corundum-type indium oxide in #167; r²SCAN; volumetric mass density 7.23 g/cm³; energy above the lowest-energy combination of other phases 21 meV atom⁻¹; atomisation energy per atom 4.49 eV per atom [lab value: density = 7.311 g/cm³ (hexagonal); In2O3 (cubic, Ia-3): cohesive energy = 4.4626 eV per atom (0 K)]
NbBaSbO6 in #7; r²SCAN; volumetric mass density 6.01 g/cm³; energy above the lowest-energy combination of other phases 44 meV atom⁻¹; atomisation energy per atom 5.67 eV per atom
InBi2PSe3 in #156; rev-vdW-DF2; volumetric mass density 6.66 g/cm³; energy above the lowest-energy combination of other phases 35 meV atom⁻¹
NaPo in P63/mmc; r2SCAN+rVV10; volumetric mass density 5.59 g/cm³; atomisation energy per atom 2.47 eV per atom; DOS at the Fermi level 0.465 per eV per atom
Tl2BaSe in #123; r2SCAN+rVV10; volumetric mass density 7.78 g/cm³; energy above the lowest-energy combination of other phases 100 meV atom⁻¹; atomisation energy per atom 3.51 eV per atom; DOS at the Fermi level 0.26 per eV per atom
HoRh2Si2 in I4/mmm; r²SCAN; volumetric mass density 8.82 g/cm³; energy above the lowest-energy combination of other phases -102 meV atom⁻¹; DOS at the Fermi level 0.43 per eV per atom
VMnTe2 in #166; r2SCAN+rVV10; volumetric mass density 6.31 g/cm³; energy above the lowest-energy combination of other phases 80 meV atom⁻¹; atomisation energy per atom 3.87 eV per atom
Ta2CN in P63/mmc; r²SCAN; volumetric mass density 14.51 g/cm³; energy above the lowest-energy combination of other phases 116 meV atom⁻¹; atomisation energy per atom 7.99 eV per atom; DOS at the Fermi level 0.25 per eV per atom